We ran GGA-PBEsol on NpLi4O5 [I4/m] and found that its V/N is 9.7 Å^3/atom.